Simulation summary

| formula | system | theory | remark | CQ(¹⁷O) [MHz] | Voronoi atomic spin population ρ [electrons] |
|---|---|---|---|---|---|
| ferroelectric orthorhombic HfO₂ | scandium on the hafnium site (ScHf), charge +1, spin 1, about C1 symmetry, nucleus: O with 2 Hf at 2.03 to 2.13 Å and 1 Sc at 2.13 Å, 2.65 Å from the atom with the most spin | r²SCAN on HSE06 geometries | a lower, rearranged state exists; the electron may be partly the host's own | -1.15 | 0.101 |
| sapphire (Al₂O₃) | fluorine on the oxygen site complexed with zinc on the aluminum site (FO–ZnAl), charge +1, spin 1/2, about C1 symmetry, nucleus: O with 3 Al at 1.84 to 1.95 Å and 1 Zn at 1.91 Å, 2.78 Å from the atom with the most spin | r²SCAN on HSE06 geometries | - | 2.72 | 0.044 |